Task: estimate the r²SCAN result for Hf4C2SbAs (11-20) (space group #187) (8.4-Å-thick slab).
Answer: work function 3.9 eV

Q: What does HSE06 give for a (100) film of Ta3Mo (about 9 Å thick ({110} on the underlying cubic axes))?
A: The work function is 4.8 eV.

Q: What does r²SCAN give for TiV2 (10-10) (space group #194) (8.7-Å-thick slab)?
A: The work function is 4.0 eV.

Q: What does optB86b-vdW give for cubic zirconium nitride (110) (9.7-Å-thick slab)?
A: The work function is 3.0 eV.
Experimentally, ZrN (Fm-3m) has a work function of 3.9 eV.